First-principles data

## Sc₂SiGeO₇ [#4]
AM05 results
remark: doubtful: it includes the strain energy of another functional's geometry
formation energy referenced to the P21/c phases of Sc₂Si₂O₇ and Sc₂Ge₂O₇: 6.427 meV atom⁻¹